First-principles data

Within PBEsol on HSE06 geometries, a ruthenium atom occupying a hafnium lattice site in monoclinic hafnium oxide (charge 0, spin 1, about C1 symmetry, nucleus: O with 3 Hf at 2.15 to 2.28 Å and 1 Ru at 2.19 Å, 2.19 Å from the atom with the most spin) is found to have a ¹⁷O A_iso of -4.81 MHz, an electron–nuclear dipolar coupling constant T for ¹⁷O (A∥ = A_iso + 2T) of -2.13 MHz, a ¹⁷O quadrupole coupling constant of -2.71 MHz and a ∫(ρ↑ − ρ↓) dV over the atom's Voronoi cell of 0.032 electrons.
A defect pair of a carbon atom occupying an oxygen lattice site and a carbon atom occupying an oxygen lattice site in alpha-quartz silica (space group P3_221) (charge -1, spin 1/2, about C1 symmetry, nucleus: O with 2 Si at 1.60 to 1.64 Å, 2.86 Å from the atom with the most spin) was studied in DD-PBE0 on HSE06 geometries, where its ¹⁷O A_iso equals -10.6 MHz, its electron–nuclear dipolar coupling constant T for ¹⁷O (A∥ = A_iso + 2T) equals -1.68 MHz, its ¹⁷O quadrupole coupling constant equals -5.22 MHz and its ∫(ρ↑ − ρ↓) dV over the atom's Voronoi cell equals 0.012 electrons.